Computed values

compound, symmetry, case, functional, result
CsAgCl2, "Cmcm, No. 63", -, "a calculation of effective masses (r²SCAN on HSE06+D3's structure, without spin-orbit coupling)", "hole mass in the lightest direction 0.55 mₑ; hole mass in the heaviest direction 27.06 mₑ; holes' distance to the next band at their edge 0.00 eV; electrons' least distance to the next band, among the states near their edge 1.11 eV; holes' least distance to the next band, among the states near their edge 0.00 eV"
Na2CaHg, "P4mm, No. 99", -, r²SCAN+rVV10, width of the hyperbolic range of photon energy 0.00 eV; chroma C* 10; lightness L* 92; redness a* -1; yellowness b* 9; least plasma energy over polarisations 4.34 eV
SrNiF6, "R-3, No. 148", temperature: 300, Boltzmann equation in PET-OMat (on a structure that the potential relaxed and DFT didn't), "mean lattice thermal conductivity at 300 K by the Boltzmann equation in a learned potential 1.40 W/(m K); lattice thermal conductivity in its best direction at 300 K by the Boltzmann equation in a learned potential 1.90 W/(m K); lattice thermal conductivity in its worst direction at 300 K by the Boltzmann equation in a learned potential 1.20 W/(m K); ratio of the best direction's lattice thermal conductivity to the worst's at 300 K by the Boltzmann equation in a learned potential 1.63; mean lattice thermal conductivity with one isotope of each element at 300 K by the Boltzmann equation in a learned potential 1.40 W/(m K); mean width of the phonons, as a share of their frequency, at 300 K by the Boltzmann equation in a learned potential 4.3 %"
HfMoTc2, "Fm-3m, No. 225", -, PBEsol, phonon-limited resistivity at 300 K along the best direction 13.21 μΩ cm; ratio of the highest to the lowest resistivity by direction 1.00; phonon-limited resistivity at 77 K by Ziman's formula 1.59 μΩ cm; rise of the phonon-limited resistivity with temperature at 300 K 0.38 % per K; Drude lifetime of the electrons at 300 K 22.5 fs; plasma energy in PBEsol 4.06 eV
Li2PtH6, "Fm-3m, No. 225", -, r²SCAN, scattering efficiency of the strongest Raman line between 1800 and 2800 cm⁻¹ 1860.7 10⁻⁹ per cm and steradian
Na3CrO3F3, "R3, No. 146", -, r²SCAN+rVV10, formation energy -2.44 eV per atom
K2B12H3I9, "R3, No. 146", -, r²SCAN, net magnetic moment 0.00 μB per atom
TmRu2Al, "Fm-3m, No. 225", -, PBEsol, formation energy -0.42 eV per atom
Ca2NdAlO5, "P4mm, No. 99", -, r²SCAN, density 4.92 g/cm³
hexagonal LaBr3, -, -, time-dependent LDA, main peak of electron energy loss by TDDFT 25.0 eV
B2 ScIr, -, -, anisotropic Eliashberg theory in PBEsol, superconducting temperature by anisotropic Eliashberg theory 0.0 K
NaTlSe2, "I-42d, No. 122", -, r²SCAN, volume 32.0 Å³ per atom
LuI2Br, "C2, No. 5", -, r²SCAN+rVV10, volume 38.6 Å³ per atom
RbSbO2, "C2/c, No. 15", -, HSE06, computed band gap 3.28 eV
Cs2TlBiF6, "I4/m, No. 87", -, r²SCAN+rVV10, density 5.89 g/cm³; cohesive energy 3.83 eV/atom
Ruddlesden–Popper NaYTiO4, "P-421m, No. 113", -, r²SCAN, net magnetic moment 0.00 μB per atom